DFT results

Ba2Au2Sn intermetallic (space group Immm), under biaxial strain of -3% in the (100) plane by AM05 -> D(E) averaged from about 0.2 eV below to about 0.2 eV above EF 0.374 states/eV per atom